1. hydroxyl-covered β-Ga2O3(010) slab with 5.8 terminal and 5.8 bridging OH per nm² of surface, Ga atom (in C2H6GaO; bonded to O and C, and to 2 O of the surface) of the adsorbed product of the step O-GaMe2* + N2O → O-GaMe(OMe)* + N2 (earlier: GaMe3 binds at O-H and loses Me as CH4), coverage 0.73 per nm²: r2SCAN ΔSCF on r2SCAN+rVV10 geometries (remark: its lab check passed, but had no case like this; its calibration, in a metal, may not carry over; the product may have lower forms) Ga 2p3/2 core-level binding energy (CLBE, from the surface's pre-adsorption vacuum level, aligned to one measured peak) 1123.05 eV